{"formula": "Ti6MnRu5", "sg": "Immm, #71", "case": "(112)-oriented surface, non-spin-polarized", "xc": "r2SCAN", "work function φ [eV]": 3.90}
{"formula": "MgHf2C", "sg": "P63/mmc, #194", "xc": "the RPA on formation and cohesion (on r2SCAN's orbitals)", "RPA atomization energy per atom [eV per atom]": 5.78, "ACFDT-RPA formation energy [eV per atom]": -0.49}
{"formula": "Cu2SiS3", "sg": "Cmc21, #36", "xc": "derived from the RPA on formation and cohesion (on r2SCAN's orbitals)", "formation energy per sulfur atom in the random phase approximation [eV]": -1.15}
{"formula": "RbGaSn", "sg": "P63/mmc, #194", "xc": "r2SCAN+rVV10", "formation energy per atom [eV per atom]": -0.27}
{"formula": "Na3LiS4", "sg": "P-6m2, #187", "xc": "HSE06", "calculated lowest direct bandgap [eV]": 2.22}
{"formula": "RbSrBr3", "sg": "Imma, #74", "xc": "r2SCAN+rVV10", "magnetic moment per atom [μB/atom]": 0.00}
{"formula": "KFeTi3O8", "sg": "Cm", "xc": "r2SCAN+U", "mass per unit volume [g/cm^3]": 3.98, "energy relative to competing phases [meV per atom]": 22}
{"formula": "β-LiAsSe2", "xc": "diffusion Monte Carlo on cohesion (with LDA's fixed nodes)", "atomisation energy per atom calculated with diffusion QMC [eV per atom]": 2.99}
{"formula": "Fe5CoGa2", "sg": "Pbam, #55", "xc": "PBEsol", "formation energy per atom [eV per atom]": -0.11}
{"formula": "AlI3", "sg": "C2/m", "case": "(110) surface", "xc": "r2SCAN", "γ_surf [J/m²]": 0.03}
{"formula": "MgCdSi2P4", "sg": "I-4, #82", "case": "(103)-oriented surface", "xc": "r2SCAN", "γ_surf [J/m²]": 0.99}
{"formula": "Mg3Se2S", "sg": "P-3m1, #164", "xc": "r2SCAN+rVV10", "magnetic moment per atom [μB/atom]": 0.00}
{"formula": "BaGaH5", "sg": "Pmn21, #31", "xc": "r2SCAN", "mean reaction energy for full H2 release [eV per molecule]": 0.56, "total mass fraction releasable as H2 [%]": 2.38}
{"formula": "Zr(SeO3)2", "sg": "P21/c", "xc": "r2SCAN", "volume [Å³/atom]": 19.6}
{"formula": "Rb2AgVS4", "sg": "Fddd", "xc": "r2SCAN+rVV10", "bulk modulus K [GPa]": 21}
{"formula": "ilmenite-type CuVO3", "sg": "R-3, #148", "xc": "r2SCAN", "elastic shear modulus [GPa]": 38, "Young's modulus [GPa]": 106}
{"formula": "SmPt2Si2", "sg": "P4/nmm", "xc": "r2SCAN", "remark": "4f moments left out", "magnetic moment per atom [μB/atom]": 0.00}
{"formula": "Heusler Co2ZrSn", "xc": "r2SCAN", "formation energy per atom [eV per atom]": -0.40}
{"formula": "Sr2Bi", "sg": "I4/mmm", "case": "(001) surface", "xc": "r2SCAN+rVV10", "γ_surf [J/m²]": 0.52}
{"formula": "Ti3Os", "sg": "Immm, #71", "xc": "r2SCAN", "volume [Å³/atom]": 15.8}
{"formula": "HfAu4", "sg": "I4/m, #87", "xc": "r2SCAN", "mass per unit volume [g/cm^3]": 18.01, "crystal binding energy relative to isolated atoms [eV per atom]": 4.43, "density of states at the Fermi level [per eV per atom]": 0.231}
{"formula": "Ba2Sr(CO3)3", "sg": "P63mc, #186", "xc": "r2SCAN", "bulk modulus K [GPa]": 50}
{"formula": "Al2SiS", "sg": "I-42d, #122", "case": "(110)-oriented surface", "xc": "r2SCAN+rVV10", "γ_surf [J/m²]": 0.95}
{"formula": "NaN3", "sg": "R-3m", "xc": "derived from diffusion Monte Carlo on cohesion (with LDA's fixed nodes) and from the RPA on formation and cohesion (on r2SCAN's orbitals)", "RPA underestimation of the cohesive energy [eV per atom]": 0.06}